Calculated properties

formula, case, method, remark, result
amorphous SiO2 with 4.1 OH per nm², "reaction [C2H2O2]H* + RuO4 → [C2H2O2]ORuO2(OH)* at a full inhibitor layer of acetic acid (bound by AcOH + OH* → C2H3O2* + H2O; 3.4 per nm²), less one molecule per cell,, 1.45 nm² cell", optB88-vdW//r²SCAN+rVV10, not checked against measurements; one patch of a glass that a learned potential made; the slab has a lower form, saddle-point energy relative to the isolated reactants 0.75 eV; E_a from the adsorbed state 1.31 eV; reaction energy from the separated reactants to the adsorbed products -0.99 eV
bare W(110), "reaction [S]* + Hf(MeCp)2Me(OMe) → Me* + [S]Hf(MeCp)2(OMe)* (Hf(MeCp)2Me(OMe) = methoxo(methyl)bis(methylcyclopentadienyl)hafnium) at a full inhibitor layer of butanethiol (bound by BuSH → C4H9* + S* + ½ H2; 2.7 per nm²), 1.48 nm² cell", rev-vdW-DF2//r²SCAN+rVV10, "not checked against measurements; from a constrained structure, not a true saddle", saddle-point energy relative to the isolated reactants 0.73 eV; E_a from the adsorbed state 1.54 eV
amorphous Si3N4 surface with 4.3 NH2 nm⁻² and 4.3 NH nm⁻², "reaction Mo(CO)6 → Mo(CO)5* + CO at a full inhibitor layer of butyltrihydroxysilane (bound by Si(nBu)(OH)3 + NH2* → SiC4H11O3* + NH3; 3.4 per nm²), less one molecule per cell,, 1.16 nm² cell", r²SCAN+rVV10, "not checked against measurements; from a constrained structure, not a true saddle; its edge-sharing tetrahedra may be unusually reactive; one patch of a glass that a learned potential made; the reference layer relaxed to a lower form; the slab has a lower form", "saddle-point energy relative to the isolated reactants 0.76 eV; E_a from the adsorbed state 1.58 eV; shift of the transition-state energy by the inhibitor, inhibited less uninhibited surface, each at its best site 0.22 eV"
bare Ru(0001) surface, "reaction RuO4 → RuO3* + O* at a full inhibitor layer of 1,3-dimethylimidazol-2-ylidene (bound by IMe → C5H7N2* + ½ H2; 3.8 per nm²), less one molecule per cell,, 1.57 nm² cell", r²SCAN+rVV10, "not checked against measurements; from a constrained structure, not a true saddle", "saddle-point energy relative to the isolated reactants -5.13 eV; shift of the transition-state energy by the inhibitor, inhibited less uninhibited surface, each at its best site 0.13 eV"
amorphous Al2O3 with 7.2 × 10¹⁴ F atoms/cm², "reaction F* + HfCl4 → Cl* + HfFCl3, 1.11 nm² cell", ωB97M-V//r²SCAN+rVV10, r2SCAN+rVV10 missed its lab check on barriers; a higher saddle may lie on the way; a lower path may exist; one patch of a glass that a learned potential made; other bonds change too; the saddle may be that of another motion; the slab has a lower form, saddle-point energy relative to the isolated reactants -0.79 eV
amorphous HfO2 with 6.7 OH per nm², "reaction [C4H9S]* + HfCl4 → Cl* + [C4H9S]HfCl3 at a full inhibitor layer of butanethiol (bound by BuSH + OH* → C4H9S* + H2O; 3.3 per nm²), 1.19 nm² cell", r²SCAN+rVV10, "not checked against measurements; from a constrained structure, not a true saddle; one patch of a glass that a learned potential made; the products lie above the transition state", saddle-point energy relative to the isolated reactants -0.41 eV